First-principles data

Crystal  System  Functional  Remark  Bond length Cl-In [Å]  Height above the adsorbate-free surface's top heavy atom [Å]
Si0.5Ge0.5(100)-2×1 with 1 ML of H (one on every dimer atom)  Cl atom (in Cl3In; bonded to In; one of 2 alike) of reacted InCl3 (inserted into a surface Ge-Si bond), coverage 0.82 per nm²  r2SCAN+rVV10  one random arrangement of the alloy; other products may be lower  2.35  3.5